crystal	system	method	remark	result
gaseous CHCF	10 Pa mixed with 100 Pa of N₂	unimolecular rate theory on ωB97M(2)//PBE0-D3(BJ)	the same calculation in ωB97M-V missed its lab check on main-group rates; faster routes may be missing	log₁₀ k_uni,tot (s⁻¹), upper bound for one-step decomposition at T = 100 °C -62.3; log₁₀ k_uni,tot (s⁻¹), upper bound for one-step decomposition at T = 200 °C -46.4; log₁₀ k_uni,tot (s⁻¹), upper bound for one-step decomposition at T = 300 °C -36.0; log₁₀ k_uni,tot (s⁻¹), upper bound for one-step decomposition at T = 400 °C -28.8
gaseous CF3CHCHC(CF3)O	10 Pa in 100 Pa of N2	unimolecular rate theory on ωB97M-V//PBE0-D3(BJ)	this method missed its lab check on main-group rates; faster routes may be missing	log₁₀ k_uni,tot (s⁻¹), upper bound for one-step decomposition at T = 100 °C -25.7; log₁₀ k_uni,tot (s⁻¹), upper bound for one-step decomposition at T = 200 °C -16.0; log₁₀ k_uni,tot (s⁻¹), upper bound for one-step decomposition at T = 300 °C -9.6; log₁₀ k_uni,tot (s⁻¹), upper bound for one-step decomposition at T = 400 °C -5.2; lower bound on decomposition temperature T_dec, defined by a total one-step unimolecular rate of 0.01 s⁻¹ 495 °C